Simulation summary

formula; symmetry; system; functional; remark; ²⁹Si isotropic hyperfine coupling constant [MHz]; b(²⁹Si) (A∥ = a + 2b) [MHz]
diamond cubic Si; -; B substitutional adjacent to an Au substitutional, charge +1, spin 1/2, about C3v symmetry, nucleus: Si with 3 Si at 2.35 to 2.37 Å and 1 Au at 2.51 Å, 4.09 Å from the atom with the most spin, mean of 3 alike; DD-PBE0 on HSE06 geometries; "sensitive to the k-mesh; rough, as it's sensitive to the k-mesh; the isotropic part lacks core polarization"; -13.5; -4.10
β-Si3N4; P63/m; interstitial Au, charge 0, spin 1/2, about C3h symmetry, nucleus: Si with 4 N at 1.73 Å, 6.06 Å from the atom with the most spin, mean of 6 alike; r²SCAN on HSE06 geometries; the isotropic part lacks core polarization; -1.11; -0.05
4H-SiC; -; Si monovacancy adjacent to a C-on-Si antisite defect, 4H polytype, charge -1, spin 3/2, on the hexagonal site of Si and the quasi-cubic site of Si, about Cs symmetry, nucleus: Si with 4 C at 1.87 to 1.92 Å, 1.88 Å from the atom with the most spin, mean of 2 alike; r²SCAN on HSE06 geometries; the isotropic part lacks core polarization; 12.3; 0.27